First-principles data

(2×1) oxygen-covered W(110) surface (½ ML in threefold sites), MoCl5 adsorbed on a full inhibitor layer of aniline (bound by aniline → C6H6N* + ½ H2; 3.5 per nm²), less one molecule per cell,, lateral cell area 1.70 nm², under 10 Pa of gas / transition-state theory on r²SCAN+rVV10 (remark: not checked against measurements; with estimated vibrations) / log10(θ) at adsorption-desorption equilibrium for the intact molecule, 400 °C, reactions ignored: 0.0
TiN (100), bare, tricarbonyl(1,3-cyclohexadiene)ruthenium adsorbed on a full inhibitor layer of ethanol (bound by EtOH → C2H5O* + ½ H2; 6.7 per nm²), less one molecule per cell,, lateral cell area 1.78 nm², under 10 Pa of gas / transition-state theory on r²SCAN+rVV10 (remark: not checked against measurements; with estimated vibrations) / log10(θ) at adsorption-desorption equilibrium for the intact molecule, 250 °C, reactions ignored: -8.1
pristine Ru(0001), TiBr4 adsorbed on a full inhibitor layer of aniline (bound by aniline → C6H6N* + ½ H2; 1.9 per nm²), less one molecule per cell,, lateral cell area 1.57 nm², under 10 Pa of gas / transition-state theory on r²SCAN+rVV10 (remark: not checked against measurements; a better pose may have been missed; with estimated vibrations) / log10(θ) at adsorption-desorption equilibrium for the intact molecule, 400 °C, reactions ignored: -3.6
amorphous HfO2 film surface with an areal OH density of 6.7/nm², tetrakis(dimethylamido)hafnium adsorbed on a full inhibitor layer of dichlorodimethylsilane (bound by SiMe2Cl2 + H* → SiC2H6Cl* + HCl; 3.3 per nm²), lateral cell area 1.19 nm², under 10 Pa of gas / transition-state theory on rev-vdW-DF2//r²SCAN+rVV10 (remark: not checked against measurements; one patch of a glass that a learned potential made; with estimated vibrations) / log10(θ) at adsorption-desorption equilibrium for the intact molecule, 250 °C, reactions ignored: -10.6